DFT results

We ran DFT-PBE on tin antimonide (P4/mmm) (+1.5% [110] uniaxial strain, lateral dimensions fixed) and found that its density of states within about 0.2 eV of the Fermi level is 0.582 states/eV per atom and its uniaxial stress, positive in tension is 1.129 GPa.
We ran HSE06@PBE on InAl3O6 (Cm) and found that its theoretical band gap is 4.8 eV.
We ran PBE+U on EuTiB3 (P21/m) and found that its lattice constant a is 5.486 Å, its lattice constant b is 3.143 Å, its lattice constant c is 7.444 Å and its β of the conventional cell is 106.4 °.
When Hf2SSe3 (P3m1) (-1.5% (0001) biaxial strain) is calculated with PBE+D3(BJ), the volume is 23 Å³ per atom.
When WO3 (Pm-3m) is calculated with DFT-PBE, the theoretical band gap is 0.5 eV. When WO3 (phase not stated) is measured, the band gap is 2.8 eV (orthorhombic).
We ran DFT-r2SCAN on VNbN2 (P3m1) (at 10 GPa) and found that its volume is 11 Å³ per atom.
When caesium aluminium hydride (Cmc2_1) is calculated with PET-MAD-S 1.6 (machine-learned potential), the volume is 16 Å³ per atom.
We ran PBE+D3(BJ) on TaWSSe3 (Pm) (+3% strain applied along the [100] axis) and found that its theoretical band gap is 0.0 eV.
When zirconium(IV) silicate (P2_1/c) is calculated with DFT-r2SCAN, the density is 5.043 g/cm³, the mean distance to the nearest neighbour is 1.822 Å, the lattice constant a is 5.302 Å, the lattice constant b is 4.581 Å, the lattice constant c is 5.281 Å and the β of the conventional cell is 109.7 °. Experimentally, ZrSiO4 (zircon, I41/amd) has a density of 4.7 g/cm³ (mineral).
When LiMg2 (P-3m1) (+0.75% uniaxial strain along [11-20]) is calculated with PBE+D3(BJ), the density of states within about 0.2 eV of the Fermi level is 0.430 states/eV per atom.
When Li2CaV2O7 (Cmcm) is calculated with PBE+U, the formation energy is -2.6 eV per atom.
When SrAl2ZrO6 (I-42m) is calculated with DFT-r2SCAN, the mean electron effective mass is 1.22 electron masses.
We ran DFT-PBE on WCrO6 (P4mm) and found that its density is 4.958 g/cm³, its mean distance to the nearest neighbour is 1.732 Å, its lattice constant a is 5.134 Å, its lattice constant c is 4.216 Å and its mean distance from the Cr site to its 5 nearest neighbours is 1.756 Å.
When LuYO3 (P3m1) (constrained to the LaYO3 lattice) is calculated with MACE-MPA-0 (machine-learned potential), the elastic constant C11 is 118.9 GPa, the elastic constant C12 is 61.54 GPa, the elastic constant C13 is 27.70 GPa, the elastic constant C33 is 78.09 GPa and the elastic constant C44 is -15.69 GPa.
We ran PW91 on wurtzite SiGe (-0.75% strain applied along the [1-100] axis) and found that its lowest optical phonon at the zone centre (negative if imaginary) is 70.80 cm⁻¹.
When ScSbO4 (I-4) is calculated with DFT-r2SCAN, the lattice constant a is 6.054 Å, the lattice constant c is 8.701 Å, the density is 2.403 g/cm³ and the mean distance to the nearest neighbour is 1.876 Å.
When W3MoSe8 (Imm2) (+0.5% biaxial strain in the (001) plane) is calculated with GFN1-xTB (tight binding), the volume is 19 Å³ per atom.
We ran GFN1-xTB (tight binding) on Mo4SSe7 (P3m1) (+1.6% (0001) biaxial strain) (remark: doubtful: it relaxed to a cell whose proportions differ from the given one's by over 8%) and found that its mean electron effective mass is 0.88 electron masses.
We ran PET-MAD-S 1.6 (machine-learned potential) on TaMoC2 (P4/mmm) and found that its volume is 11 Å³ per atom.
We ran PET-OMat-S (machine-learned potential) on Hg5ZnSSe5 (Pm) and found that its shear modulus (Hill average) is 15.70 GPa, its Young's modulus (Hill average) is 42.04 GPa, its Poisson's ratio (Hill average) is 0.339, its longitudinal speed of sound in a polycrystal is 2.995 km/s, its transverse speed of sound in a polycrystal is 1.479 km/s and its elastic Debye temperature is 161.2 K.
When NbWMo2Se8 (P-6m2) (+0.75% strain applied along the [1-100] axis) is calculated with rev-vdW-DF2, the theoretical band gap is 0.0 eV.
When tetragonal dimanganese antimonide (-1.6% (001) biaxial strain) is calculated with SevenNet-l3i5 (machine-learned potential), the energy relative to the unstrained cell is 5.020 meV/atom and the mean in-plane stress, positive in tension is -3.099 GPa.
We ran optB88-vdW on Hg6ZnSeTe6 (R3m) (-1% strain applied along the [0001] axis) and found that its energy relative to the unstrained cell is 0.463 meV/atom and its uniaxial stress, positive in tension is -0.435 GPa.
When Li2Na3Ag3Se4 (Cm) is calculated with MACE-MPA-0 (machine-learned potential), the lowest optical phonon at the zone centre (negative if imaginary) is 26.51 cm⁻¹.
When LiHTa2O6 (R3) is calculated with SevenNet-l3i5 (machine-learned potential) (remark: without LO-TO splitting), the highest zone-center phonon frequency is 1198 cm⁻¹.
When MgPbSSe (R3m) is calculated with DFT-PBE, the volume is 24 Å³ per atom.
When Ta3NbCo8 (R3m) (no spin) is calculated with RPBE (remark: doubtful: it includes the strain energy of another functional's geometry), the energy relative to the ferromagnetic start is 5.97 meV per Co atom.
We ran DFT-PBE on γ-pentaniobium trisilicide and found that its density of states within about 0.4 eV of the Fermi level is 0.686 states/eV per atom.
When HfZr2TiO8 (P-4m2) (at 8 GPa) is calculated with DFT-r2SCAN, the volume is 10 Å³ per atom.
When FeCo4 (C2/m) (+1% strain applied along the [100] axis) is calculated with DFT-PBEsol, the volume is 11 Å³ per atom.
We ran PBE+D3(BJ) on Nb2Mo2SSe7 (P3m1) (-1.6% strain applied along the [1-100] axis) and found that its mean transverse strain is 0.333 %.
We ran DFT (LDA) on rock-salt LiCl (Fm-3m) (-1% biaxial strain in the (110) plane) and found that its energy relative to the unstrained cell is 0.845 meV/atom and its mean in-plane stress, positive in tension is -0.902 GPa.